Simulation summary

formula, space group, method, result
YRu₂O₆ (yttrium ruthenium oxide), No. 162, r2SCAN, volumetric mass density 5.78 g/cc; E_coh per atom 5.64 eV atom⁻¹
LiYTeS, P3m1, r²SCAN+rVV10, volumetric mass density 4.06 g/cc; energy above the convex hull of competing phases 97 meV/atom; E_coh per atom 4.62 eV atom⁻¹
B1 F6 Ni1, No. 1, r²SCAN+U, volumetric mass density 2.84 g/cc; energy above the convex hull of competing phases 30 meV/atom
Cd3 O5 Te1, No. 4, r²SCAN+rVV10, volumetric mass density 7.26 g/cc; energy above the convex hull of competing phases 52 meV/atom; E_coh per atom 3.57 eV atom⁻¹
Mn2GaSi, C2/m, r2SCAN, volumetric mass density 5.96 g/cc; energy above the convex hull of competing phases 173 meV/atom; E_coh per atom 3.62 eV atom⁻¹; DOS at EF 0.51 per eV per atom
GdFeO3-type barium zirconium sulfide, -, r2SCAN, volumetric mass density 4.29 g/cc; energy above the convex hull of competing phases -26 meV/atom; E_coh per atom 5.46 eV atom⁻¹
HfFe₄P₂ (hafnium iron phosphide), No. 136, r2SCAN, volumetric mass density 8.70 g/cc; energy above the convex hull of competing phases 7 meV/atom; E_coh per atom 5.11 eV atom⁻¹; DOS at EF 0.56 per eV per atom
MgGaAt5, P-1, r²SCAN+rVV10, volumetric mass density 6.66 g/cc; energy above the convex hull of competing phases 11 meV/atom
ZrSi6, Cmcm, r2SCAN, volumetric mass density 3.27 g/cc; energy above the convex hull of competing phases 140 meV/atom; E_coh per atom 4.96 eV atom⁻¹; DOS at EF 0.18 per eV per atom
intermetallic BaNi₂Al, No. 191, r2SCAN, volumetric mass density 5.08 g/cc; energy above the convex hull of competing phases 388 meV/atom; E_coh per atom 3.73 eV atom⁻¹; DOS at EF 0.78 per eV per atom
ZrMo₂O₅ (zirconium molybdenum oxide), No. 15, r2SCAN, volumetric mass density 6.54 g/cc; energy above the convex hull of competing phases 185 meV/atom; E_coh per atom 6.30 eV atom⁻¹
Al₂TaO₅ (aluminum tantalum oxide), No. 14, r2SCAN, volumetric mass density 6.61 g/cc; energy above the convex hull of competing phases 195 meV/atom; E_coh per atom 6.64 eV atom⁻¹
Fe3 N1 S2, No. 119, r2SCAN, volumetric mass density 4.40 g/cc; E_coh per atom 4.46 eV atom⁻¹; DOS at EF 0.388 per eV per atom
RuTeS, P-3m1, r²SCAN+rVV10, volumetric mass density 6.74 g/cc; energy above the convex hull of competing phases 330 meV/atom; E_coh per atom 4.34 eV atom⁻¹; DOS at EF 0.37 per eV per atom
Cr₅Ge (chromium germanide), No. 65, r2SCAN, volumetric mass density 6.80 g/cc; energy above the convex hull of competing phases 30 meV/atom; E_coh per atom 3.53 eV atom⁻¹; DOS at EF 0.76 per eV per atom
B1 S5 Sr1 W1, No. 2, r2SCAN, volumetric mass density 4.06 g/cc; energy above the convex hull of competing phases 43 meV/atom; E_coh per atom 4.94 eV atom⁻¹